DFT results

(150) YSc4O surface (Cmcm) | DFT (r2SCAN) | surface energy 1.24 J/m²
(100) Sc4C3 surface (I-43d) | r2SCAN+rVV10 (remark: may be polar) | surface energy 2.35 J/m²
(10-11) Mg3ZrCu8 surface (P3m1) | DFT (r2SCAN) | surface energy 1.56 J/m²
(031) BaPd3Sb surface (Imma) | r2SCAN+rVV10 | surface energy 1.12 J/m²
C6O10N10F2 (P21/c), (10-2) surface | r2SCAN+rVV10 | surface energy 0.11 J/m²
(111) Zr3Zn3O surface (Fd-3m) | DFT-PBEsol | surface energy 1.72 J/m²
(331) Sc2RhIn surface (Fm-3m) | DFT (r2SCAN) | surface energy 1.13 J/m²
(210) MgZnO2 surface (Pna21) | r2SCAN+rVV10 | surface energy 1.50 J/m²
(001) γ-tristrontium tungstate surface | DFT (r2SCAN) (remark: may be polar) | surface energy 1.14 J/m²
Ga35CrN36 (Cm), (110) surface | DFT (r2SCAN) | surface energy 1.81 J/m²
Nb2Ga3Al3 (P-4m2), (111) surface | DFT (r2SCAN) | surface energy 1.74 J/m²
Zr5GaSn3 (P63/mcm), (11-22) surface | DFT-PBEsol | surface energy 1.74 J/m²